O1-NiO2, uniaxial strain ε = -1.6% along [1-100] by PBEsol+DMFT → largest persistent d-electron local moment in the paramagnet 0.056 Bohr magnetons, max. d-shell μ_inst 1.189 Bohr magnetons
Br3CsMn (P6_3/mmc), -1% equibiaxial strain in (0001) by PBEsol+DMFT (remark: not the ground state) → largest persistent d-electron local moment in the paramagnet 4.845 Bohr magnetons, max. d-shell μ_inst 4.861 Bohr magnetons
Ge2IrMn2Sc3Sn (Amm2), uniaxial strain ε = +1.5% along [010] by PBEsol+DMFT → largest persistent d-electron local moment in the paramagnet 2.968 Bohr magnetons, max. d-shell μ_inst 3.249 Bohr magnetons
Cl2Fe2O4Pb3 (I4/mmm) by PBEsol+DMFT → largest persistent d-electron local moment in the paramagnet 3.816 Bohr magnetons, max. d-shell μ_inst 3.856 Bohr magnetons
Fe2MnPdPt2 (P4mm) by PBEsol+DMFT (remark: not the ground state) → largest persistent d-electron local moment in the paramagnet 3.924 Bohr magnetons, max. d-shell μ_inst 4.024 Bohr magnetons
Ca3Ga3PdSn2 (P-62m) by PBEsol+DMFT → largest persistent d-electron local moment in the paramagnet 0.000 Bohr magnetons, max. d-shell μ_inst 0.680 Bohr magnetons, mass enhancement factor 1.002
NiS6Ti3 (R-3), uniaxial strain ε = -3% along [1-100] by PBEsol+DMFT → largest persistent d-electron local moment in the paramagnet 0.307 Bohr magnetons, max. d-shell μ_inst 1.506 Bohr magnetons, mass enhancement factor 1.434
GeNbV2 (Ama2) by PBEsol+DMFT → largest persistent d-electron local moment in the paramagnet 0.413 Bohr magnetons, max. d-shell μ_inst 1.924 Bohr magnetons, mass enhancement factor 1.317